Computed values

Task: estimate the TASK on r²SCAN geometries result for P-4m2 GaAlAs$_2$ with 6.8×10²⁰ Cd atoms/cm³ occupying 6.25% of the Ga positions (ordered alloy, periodic array of neutral dopants, at the undoped r2SCAN lattice, no spin-orbit coupling) (remark: not checked against measurements).
Answer: dopant scattering potential for holes (rms matrix element times cell volume, between states 0.55 Å⁻¹ apart and 0.21 eV from the band edge) 19 eV Å³